Computed values

When the (11-20) surface of GaAlP2 in R-3m (9.6 Å film) is calculated with TASK, the ionization potential is 5.33 eV. We ran vdW-DF on the (110) surface of CsBaIrH6 in F-43m (5.8 Å film) and found that its ionization potential is 3.64 eV. When a sheet of NbSe2Cl2 in P-1 (2 layers) is calculated with LDA, the ionization potential is 5.42 eV. When the (11-20) surface of rhombohedral InAl3P2Sb2 in No. 160 (4.2 Å thick film) is calculated with r2SCAN, the ionization potential is 5.67 eV. When the (11-20) surface of PbMn2Cl6 in P-31m (9.7 Å film) is calculated with r2SCAN, the ionization potential is 6.43 eV. We ran HISS on the (11-20) surface of rhombohedral InGaAl3Sb5 in No. 160 (4.4 Å thick film) and found that its ionization potential is 5.63 eV. When the (100) surface of RbKSb2S4 in C2 (15.2 Å film) is calculated with HISS, the ionization potential is 5.25 eV. We ran HSE12 on a sheet of PbI2 in P3m1 (3 layers) and found that its ionization potential is 6.88 eV. We ran HISS on the (010) surface of monoclinic Ag2HgGeS3Te in No. 8 (8.0 Å thick film) and found that its ionization potential is 6.77 eV. When an atomically thin sheet of monoclinic TiSn4S8Se2 in No. 12 (1L) is calculated with r²SCAN+D3(BJ), the ionization potential is 6.38 eV. When the (11-20) surface of trigonal SrSbAsO6 in No. 149 (10.2 Å thick film) is calculated with r2SCAN, the ionization potential is 7.48 eV. When the (101) surface of tetragonal SrYSe2F in No. 129 (7.8 Å thick film) is calculated with r²SCAN+D3(BJ)-ATM, the ionization potential is 4.20 eV. We ran EV93 on the (001) surface of monoclinic RbZnI3 in No. 12 (17.5 Å thick film) and found that its ionization potential is 5.68 eV. We ran PBEsol+D3(BJ) on the (110) surface of monoclinic Li2CaBr4 in No. 12 (12.1 Å thick film) and found that its ionization potential is 6.78 eV. When the (10-11) surface of zinc metagermanate ilmenite (12.4 Å thick film) is calculated with LDA, the ionization potential is 7.10 eV. We ran r²SCAN+D3(BJ) on an atomically thin sheet of hexagonal platinum disulfide in No. 186 (2 layers thick) (remark: doubtful) and found that its ionization potential is 6.14 eV. We ran PBEsol+D3 on an atomically thin sheet of CdCl2-type cadmium bromide (2 layers thick) and found that its ionization potential is 7.31 eV. We ran HSE06 on the (010) surface of orthorhombic Rb2AgTaS4 in No. 70 (10.1 Å thick film) and found that its ionization potential is 5.47 eV. When the (10-10) surface of hexagonal cesium auride oxide in No. 194 (6.7 Å thick film) is calculated with PBEsol, the ionization potential is 3.16 eV. When the (101) surface of ScAlN2 in P4/nmm (11.5 Å film) is calculated with HSEsol, the ionization potential is 3.45 eV. We ran r2SCAN on the (010) surface of orthorhombic Na2PtS2 in No. 71 (9.9 Å thick film) and found that its ionization potential is 4.87 eV. When the (010) surface of KAsF6 in C2/m (15.4 Å film) is calculated with LDA, the ionization potential is 9.80 eV. When the (100) surface of monoclinic MgPbSe2 in No. 12 (10.1 Å thick film) is calculated with r2SCAN, the ionization potential is 4.09 eV. We ran r²SCAN+rVV10 on the (10-10) surface of Cs2SrMnBr6 in P-3m1 (6.7 Å film) and found that its ionization potential is 5.37 eV.